According to LAK on r²SCAN geometries, an O atom (bonded to 2 Ga and 1 Zn; 2.48 Å from the defect) at an O vacancy holding one H (charge -1; as H on metal; the missing O was bonded to 2 Ga and 1 Zn; nearest metals Ga at 1.5 Å, Ga at 1.7 Å, Zn at 2.3 Å, Ga at 3.2 Å and Ga at 3.3 Å) in In-Ga-Zn oxide (amorphous, 1:3:2 metal atomic ratio) (remark: such values missed their lab check; a learned potential made the glass; metals trap two of the electrons, and in HSE06 such forms are almost never as stable as charge +1) has a quadrupole coupling C_Q of ¹⁷O of 4.77 MHz.